DFT-r2SCAN gives wurtzite AlAs [P63mc] an electronic contribution to the dielectric constant from r2SCAN of 8.20. In experiments on AlAs (zincblende, F-43m), the electronic permittivity is 8.16.
r2SCAN+rVV10 predicts that CsEuI3 [Pnma] has a D$_{calc}$ of 4.67 g/cc, an energy relative to the most stable decomposition products of 13 meV/atom and a cohesive energy per atom of 3.35 eV/atom.
DFT-PBE predicts that Ta$_{3}$Os [Pm$\bar{3}$n] has a net magnetic moment μ of 0.00 μ_B/atom.
DFT-r2SCAN predicts that Cr$_{2}$PuO$_{7}$ [Cmc2$_{1}$] has a largest atom-resolved magnetic moment of 3.65 Bohr magnetons, a μ$_{0M}$ of 0.00 T and an energy of the lowest non-ferromagnetic order relative to the ferromagnetic state of -13 meV per magnetic atom.
DFT-r2SCAN gives LiNbO3-type manganese metastannate a bulk modulus of 183 GPa. As measured, MnSnO3 (perovskite, Pnma) has a bulk modulus of 196 GPa (powder, isothermal, high-pressure phase, extrapolated to zero pressure, K' assumed 4, diamond anvil cell XRD).
r2SCANh gives La$_{2}$NCl$_{3}$ [Ibam] a formation energy of -2.59 eV/atom.
DFT-r2SCAN gives KCu$_{4}$Se$_{3}$ [P4/mmm] a bulk modulus of 46 GPa.
r2SCAN with spin-orbit coupling gives silver selenide (Ag$_{2}$Se) [P4$_{2}$/m] a r²SCAN spin-splitting energy ΔE at the VBM of 0.000 meV, an α$_{R}$ (VBM, r2SCAN) of 0.00 eV Å, a CB-edge spin splitting Δ$_{c}$ from r2SCAN of 0.000 meV, an α$_{R}$ (CBM, r2SCAN) of 0.00 eV Å and a valley splitting Δ$_{v}$ of the valence band edge at the r²SCAN level of 0.000 meV.
r2SCAN+D4 predicts that GeBrCl4 [P1] has a formation energy of -0.91 eV/atom.
DFT-r2SCAN predicts that ScFe2Ge2 [Pbcm] has a formation energy of -0.37 eV/atom.
DFT-r2SCAN predicts that YHf$_{9}$Re$_{3}$Os [P6$_{3}$/mmc] has a net magnetic moment μ of 0.00 μ_B/atom.
DFT-r2SCAN gives Mn$_{2}$FeSb [Cmcm] a formation energy of 0.00 eV/atom.
r2SCAN+rVV10 gives CsLuTe$_{2}$ [R$\bar{3}$m] an average volume per atom of 37.4 A^3/atom.
r2SCAN+rVV10 gives KNi2AlO6 [P1] a D$_{calc}$ of 3.65 g/cc and a cohesive energy per atom of 4.95 eV/atom.
DFT-r2SCAN gives La2CoGe6 [Pm] an average volume per atom of 21.3 A^3/atom.
DFT-r2SCAN predicts that MgNi2Sn2 [P-3m1] has a bulk modulus of 102 GPa.